Computed values

We ran DFT-LDA on SnGeS$_{3}$ (P-31m) and found that its density of states within about 0.2 eV of the Fermi level is 0.464 states/eV per atom.